{"compound": "SrNaSb", "space_group": "P-62m, no. 189", "method": "r2SCAN+rVV10", "bulk modulus B_0 [GPa]": 33}
{"compound": "Ga5Zn2Mg5", "space_group": "C2/m, no. 12", "method": "r²SCAN", "density of states at the Fermi level [per eV per atom]": 0.34}
{"compound": "Nb2FeCaN4", "space_group": "Cmcm, no. 63", "method": "r²SCAN", "average Bader volume of Ca [Å³]": 11.0, "average Bader volume of Fe [Å³]": 8.9, "average Bader volume of Nb [Å³]": 10.8, "average Bader volume of N [Å³]": 12.2}
{"compound": "NpEu6O12", "space_group": "R-3, no. 148", "method": "r²SCAN", "formation energy [eV/atom]": -3.24}
{"compound": "UPtGe", "space_group": "Pnma", "method": "r²SCAN", "remark": "metallic, and in good metals electrons carry most of the heat", "Pugh ratio (K/G)": 2.29, "longitudinal sound velocity [km/s]": 3.69, "transverse sound velocity [km/s]": 1.94, "average sound velocity [km/s]": 2.17, "Debye temperature (Θ_D) [K]": 237, "minimum lattice thermal conductivity κ_min [W m⁻¹ K⁻¹]": 0.57}
{"compound": "RbYN4H8", "space_group": "C2/c, no. 15", "method": "r2SCAN shifted to the HSE06 gap", "static refractive index n(0)": 1.64, "high-frequency dielectric constant ε_∞": 2.68, "optical constant n at 589 nm": 1.66, "long-wavelength refractive-index anisotropy": 0.030, "refractive-index anisotropy at 589 nm": 0.038, "Abbe coefficient": 33}
{"compound": "TiNi15Si4", "space_group": "P4/mmm", "method": "r²SCAN", "ε″ (interband, 0.5 eV)": 30, "ε″ (interband, 0.75 eV)": 52, "ε″ (interband, 1 eV)": 53, "ε″ (interband, 1.25 eV)": 63, "ε″ (interband, 1.5 eV)": 57, "ε″ (interband, 2 eV)": 32}
{"compound": "Np2TlK3S6", "space_group": "C2/m, no. 12", "method": "r2SCAN+rVV10", "V_zz(Tl) [×10²¹ V/m²]": 9.90, "Tl quadrupolar asymmetry parameter η_Q": 0.64}
{"compound": "TiScP2", "space_group": "R-3m, no. 166", "method": "r²SCAN", "resistivity–mean free path product along the worst axis [×10⁻¹⁶ Ω m²]": 13.2}
{"compound": "Zr3Ru2In", "space_group": "P4/mmm", "method": "r²SCAN", "unscreened intraband plasma energy [eV]": 3.19, "unscreened plasma energy (minimum over polarisation directions) [eV]": 3.05, "lowest bulk plasmon energy [eV]": 12.73, "α_s (opaque sample) [%]": 42, "T_lum (film thickness 10 nm) [%]": 18, "bandwidth of hyperbolic dispersion [eV]": 0.00}
{"compound": "In6HfSc", "space_group": "P4/mmm, no. 123", "method": "r²SCAN", "remark": "metallic, and in good metals electrons carry most of the heat", "Pugh ratio (K/G)": 3.28, "longitudinal sound velocity [km/s]": 3.49, "transverse sound velocity [km/s]": 1.62, "average sound velocity [km/s]": 1.83, "Debye temperature (Θ_D) [K]": 193, "minimum lattice thermal conductivity κ_min [W m⁻¹ K⁻¹]": 0.47}
{"compound": "Al2Ir3Fe", "space_group": "P4/mmm, no. 123", "method": "r²SCAN", "real permittivity ε′ at 633 nm": 8.2, "Im(ε) at 633 nm": 17}
{"compound": "Pd2CaGe2", "space_group": "P4/nmm, no. 129", "method": "r²SCAN", "density of states at the Fermi level [per eV per atom]": 0.45}
{"compound": "GaLaN", "space_group": "Cmcm, no. 63", "method": "r²SCAN", "remark": "metallic, and in good metals electrons carry most of the heat", "Pugh ratio (K/G)": 1.89, "longitudinal sound velocity [km/s]": 5.04, "transverse sound velocity [km/s]": 2.81, "average sound velocity [km/s]": 3.13, "Debye temperature (Θ_D) [K]": 354, "minimum lattice thermal conductivity κ_min [W m⁻¹ K⁻¹]": 0.86}
{"compound": "ZrTi5Fe6", "space_group": "Cmmm", "method": "r²SCAN", "ε″ (interband, 0.5 eV)": 24, "ε″ (interband, 0.75 eV)": 22, "ε″ (interband, 1 eV)": 20, "ε″ (interband, 1.25 eV)": 18, "ε″ (interband, 1.5 eV)": 22, "ε″ (interband, 2 eV)": 35}
{"compound": "P4O7Se", "space_group": "P-1", "method": "r2SCAN+rVV10", "energy above the convex hull [meV per atom]": 101, "atomization energy per atom [eV/atom]": 4.75, "crystallographic density D_x [g/cc]": 2.79}